| crystal | symmetry | method | absorption of a small sphere in water (400 to 700 nm) [μm²/μm³] | absorption of a small sphere in water (700 to 1350 nm) [μm²/μm³] |
|---|---|---|---|---|
| Pt7Ga3 | C2/m | r2SCAN meta-GGA | 14 | 4.1 |